r2SCAN-D4/SMD//B3LYP-D4 predicts that Sn-O bond breaking by acid hydrolysis (H3O⁺, aqueous) in the SnF3-OSn(OH)3 cluster model of SnO2 (hydrolysis in 1 M etchant with 3 extra explicit solvent waters) (remark: this method missed its lab check; the change with temperature is unreliable; the metal has fewer neighbors than in many solids, so may react far more easily than its film; the metal may hold too few waters; ωB97M-V's barriers on metals are below measured ones; forms with a further bridge, which can be much lower, were left out) has a log10 of the Eyring rate per bond in s⁻¹ (80 °C, 1 mol/L of etchant) of 3.4 and a log10 of the Eyring rate per bond in s⁻¹ (160 °C, 1 mol/L of etchant) of 5.1.